compound  symmetry  case  functional  remark  result
PdNi2Zn  No. 123  -  PBEsol  -  average volume per atom 12.1 Å^3/atom
Pb2SnS3  No. 139  -  MACE-MPA-0 (machine-learned potential)  -  formation energy per atom -0.49 eV atom⁻¹
PtAuO2  P2/m  -2% uniaxial strain along [001]  PBEsol  -  near-Fermi-level density of states (DOS, window half-width ≈ 0.2 eV) 0.395 states/eV per atom; ΔE vs. the undeformed cell 2.553 meV/atom; uniaxial stress (+ tensile, − compressive) -2.607 GPa
WPdSi  No. 62  on the lattice of TiPdSi  HSE03  -  near-Fermi-level density of states (DOS, window half-width ≈ 0.4 eV) 0.417 states/eV per atom
Ba2MnSO6  No. 123  -  r2SCAN  not the ground state  net magnetization 0.37 μB per atom
CaLiGe  No. 194  -  PBEsol  -  VRH shear modulus G 33.13 GPa; Young's modulus (Voigt–Reuss–Hill average) 78.46 GPa; C11 104.1 GPa; C12 19.41 GPa; C13 18.39 GPa; C33 62.26 GPa
HfCoNiSi3  No. 160  -  r2SCAN-L  -  near-Fermi-level density of states (DOS, window half-width ≈ 0.2 eV) 0.330 states/eV per atom
Li3AgAl4O8  No. 166  -  r2SCAN+D4  -  average volume per atom 10.0 Å^3/atom
Sr2Pd2Al  No. 43  -  PET-OMat-S (machine-learned potential)  -  formation energy per atom -0.67 eV atom⁻¹
PbZnS2  No. 122  -  r2SCAN  -  calculated minimum direct band gap 1.726 eV
NbTa5Mo6  No. 71  -  PBEsol  -  near-Fermi-level density of states (DOS, window half-width ≈ 0.4 eV) 0.713 states/eV per atom
NpNi2Ge2  No. 139  -  PBEsol  not the ground state  length of lattice vector a 3.985 Å
LaFe2Pb  No. 194  -  LDA  -  near-Fermi-level density of states (DOS, window half-width ≈ 0.2 eV) 0.976 states/eV per atom; spin polarization near the Fermi level -19.99 %; VRH shear modulus G 26.30 GPa; Young's modulus (Voigt–Reuss–Hill average) 71.59 GPa; C11 157.1 GPa; C12 124.4 GPa
Ag3Cd2AsO6  No. 12  +2.4% shear strain between [010] and [100]  HSE06  -  calculated minimum direct band gap 1.428 eV; ΔE vs. the undeformed cell 1.098 meV/atom; tangential stress 1.036 GPa
barium aluminum niobate (Ba2AlNbO6)  No. 225  -  SevenNet-l3i5+D3(BJ) (machine-learned potential)  -  average volume per atom 12.9 Å^3/atom
LuFeGa5  No. 123  -  HSE06  doubtful: it includes the strain energy of another functional's geometry  formation energy per atom -0.20 eV atom⁻¹